DFT results

Q: What does LAK on r2SCAN geometries give for an O atom (bonded to 3 Ga and 1 Zn; 3.06 Å from the defect) at interstitial H (charge +1; as a hydroxyl; nearest metals Ga at 2.5 Å, In at 2.7 Å, Ga at 2.8 Å, In at 3.1 Å and Ga at 3.2 Å) in amorphous In-Ga-Zn oxide (In:Ga:Zn = 1:4:1) (remark: such values missed their lab check; a learned potential made the glass)?
A: The C_Q (e²qQ/h) of ¹⁷O is 2.87 MHz.

Task: estimate the r2SCAN-D4//ωB97X-D3(BJ) result for the gas-phase dissociative electron attachment e⁻ + Ti(NH2)(NMe2)2 → Ti(NH2)(NMe2)⁻ + NMe2 (remark: not checked against measurements).
Answer: reaction threshold energy from thermochemistry at 0 K 3.22 eV

Q: What does HSE06 on r2SCAN geometries give for an O atom (bonded to 1 In, 1 Ga and 2 Zn; 3.69 Å from the defect) at interstitial H (charge +1; as a hydroxyl; nearest metals Zn at 2.5 Å, Zn at 2.6 Å, In at 2.8 Å, Zn at 2.9 Å and Zn at 3.0 Å) in non-crystalline In–Ga–Zn oxide with [In]:[Ga]:[Zn] = 2:1:2 (remark: such values missed their lab check; a learned potential made the glass)?
A: The C_Q (e²qQ/h) of ¹⁷O is 3.70 MHz.

Task: estimate the r2SCAN+rVV10 result for a substrate-free film of 5 cation layers cut parallel to (0001) from a wurtzite-type AlN crystal (P63mc) (bare, faces named by its polarization as cut) (remark: not checked against measurements; the film left that phase as it relaxed, and what it became depends on the search).
Answer: average bond length d_avg of N coordinated to 3 metal atoms at the surface with negative polarization charge 1.79 Å and mean QTAIM charge of N coordinated by 3 cations at the negative-polarization surface -2.40 e

Task: estimate the detailed balance with unit sticking on r2SCAN+rVV10//rev-vdW-DF2 result for AlH2(iPr-amd) adsorbed on Al-terminated θ-CuAl2(001) (iPr-amd: N,N'-diisopropylacetamidinate) (remark: the same calculation in rev-vdW-DF2 missed its lab check on binding energies).
Answer: log10(k_des/s⁻¹) at 200 °C -1.7, log10(k_des/s⁻¹) at 300 °C 2.4 and log10(k_des/s⁻¹) at 400 °C 5.2

Task: estimate the LAK on r2SCAN geometries result for an O atom (bonded to 3 Zn; 3.25 Å from the defect) at an O vacancy holding two H (charge 0; as two H on metals; the missing O was bonded to 4 Zn; nearest metals Zn at 1.7 Å, Zn at 1.8 Å, Zn at 2.8 Å, Zn at 2.9 Å and Zn at 3.7 Å) in amorphous Ga-Zn oxide (Ga:Zn = 1:5) (remark: such values missed their lab check; a learned potential made the glass).
Answer: C_Q (e²qQ/h) of ¹⁷O 4.22 MHz

Q: What does optB88-vdW//rev-vdW-DF2 give for the reaction Ru(acac)2(CO)2* → Ru(CH3C(O)CHC(CH2)O)(acac)(CO)2* + H* on Ru(0001) precovered with 1.3 acac per nm² (1.59 nm² cell, acac: acetylacetonate) (remark: the same calculation in rev-vdW-DF2 missed its lab check on clean surfaces' barriers; the barrier may be too high, as the path starts above the reactants' lowest state; any barrier to entering the layer is left out)?
A: The ETS − E(gas-phase reactant) is -2.39 eV.

Q: What does r²SCAN give for defect complex of an oxygen vacancy and an added hydrogen atom near the a-HfO₂/a-In₂O₃ heterointerface (5.4 Å into the amorphous HfO2 from interface 1) (remark: one site in one model; a nearby site is lower; a lower state of another sort isn't counted; a lower structure may be missing; the passivant doesn't stay bonded at the defect; includes a wider rearrangement of the stack; not checked against measurements)?
A: The Eb (positive if bound) vs. interstitial H 5.4 Å into amorphous HfO₂, EF at the valence band maximum of amorphous In₂O₃ is 1.35 eV and the binding energy (positive if bound) relative to interstitial H 5.4 Å into the amorphous HfO₂, Fermi level at the CBM of amorphous In₂O₃ is 1.35 eV.

Q: What does HSE06 + Boltzmann transport with a constant mean free path give for Pd₃Pb₂Se₂ (space group No. 166) (r2SCAN structure) (remark: the same calculation in r2SCAN missed its lab check; the mean Hall coefficient's sign depends on the scattering that is assumed)?
A: The 295 K ordinary Hall coeff. (low field, B along a, − for electrons, + for holes) is 8.27 ×10⁻¹⁰ m³/C, the ordinary Hall coefficient R0 in the low-field limit (T = 295 K, H ∥ c, negative for electrons) is 6.16 ×10⁻¹⁰ m³/C and the directional mean of the ordinary Hall coefficient for ωcτ ≪ 1 at 295 K (RH < 0 for electrons) is 7.57 ×10⁻¹⁰ m³/C.

Task: estimate the scalar-relativistic ωB97M-V result for the Hg–Bi pair (neutral atoms, isolated) (lowest electronic state found, spin-unrestricted) (remark: unlike r2SCAN's).
Answer: N↑ − N↓ at 2.4 Å separation 1

Task: estimate the r²SCAN result for a free-standing 1.84 nm thick (111) film of CoSi2 (space group Fm-3m) (18 atomic layers, both faces Si-terminated and cut 0.77 Å above the next Co layer, with 8.2 F atoms/nm² adsorbed in an ordered layer on the top face) (remark: this method missed its lab check on elements' work functions; partly reconstructed from the ideal cut).
Answer: (Φ_top + Φ_bottom)/2 6.05 eV

Task: estimate the r2SCAN with a full core hole result for an O atom (neighbours In at 2.06 Å (which has 5 O), In at 2.10 Å (5 O), In at 2.12 Å (5 O), Zn at 2.23 Å (5 O)) in reduced-density amorphous InGaZnO₄ (ρ = 5.53 g cm⁻³) (defect-free, quenched sample 4, 1 eV broadening, energy scale calibrated to ZnO's measured peak) (remark: not checked against measurements; a learned potential made the glass).
Answer: cross section at the 1st of 4 maxima in the O K-edge NEXAFS spectrum 1.00 Mb, O K-edge XANES peak height (absolute cross section, 2nd of 4 peaks) 0.82 Mb, σ_peak (O K-edge XAS, peak 3 of 4) 0.65 Mb and oxygen K-edge X-ray absorption cross section at peak 4 of 4 0.46 Mb

Task: estimate the r²SCAN result for an O atom (bonded to 1 In, 1 Ga and 2 Zn; 2.66 Å from the defect) at interstitial H (charge -1; as H on metal; nearest metals Zn at 1.7 Å, In at 2.0 Å, Zn at 2.4 Å, Zn at 3.1 Å and Ga at 3.3 Å) in non-crystalline In–Ga–Zn oxide with [In]:[Ga]:[Zn] = 1:1:4 (remark: such values missed their lab check; a learned potential made the glass; usually not the lowest form at this charge).
Answer: C_Q (e²qQ/h) of ¹⁷O -3.83 MHz and EFG asymmetry parameter η 0.15

Task: estimate the HSE06-D3(BJ)//r2SCAN+rVV10 result for the reaction NH2* + aniline → NHPh* + NH3 on a-Si₂N₂O with NH₂, OH and NH surface densities of 1.7, 3.4 and 3.4 nm⁻² (1.18 nm² cell) (remark: r2SCAN+rVV10 missed its lab check on barriers; a lower path may exist; its edge-sharing tetrahedra may be unusually reactive; one patch of a glass that a learned potential made; the slab has a lower form).
Answer: activation barrier from the adsorbed state 1.65 eV and transition-state energy referenced to the reactants at infinite separation 0.75 eV

Task: estimate the r2SCAN+rVV10 result for the reaction Hf(NMe2)4 → Hf(NMe2)3* + NMe2* (Hf(NMe2)4 = tetrakis(dimethylamido)hafnium) at a full inhibitor layer of pivalic acid (bound by tBuCOOH → C5H9O2* + ½ H2; 3.4 per nm²) on bare Cu(111) surface (1.48 nm² cell) (remark: not checked against measurements; the inhibitors move aside, over an unknown barrier).
Answer: reaction energy from the separated reactants to the adsorbed products 1.50 eV

Q: What does PBEsol on r2SCAN+rVV10 geometries give for an unsupported 6-cation-layer slab model of the brookite TiO₂ (001) surface (indexed on a 9.2 × 5.4 × 5.1 Å cell, with 5 H2O taken up on each face per 50 Å² cell) (remark: not checked against measurements; some molecules are loosely bound and turn easily; sensitive to the arrangement of H)?
A: The size of the vacuum-level shift from one face to the other is 0.76 eV.